Q: What does rVV10 give for ordered InTeBr0.5I0.5 in Cm, no. 8 (remark: without LO-TO splitting)?
A: The ω_max(Γ) is 205 cm-1.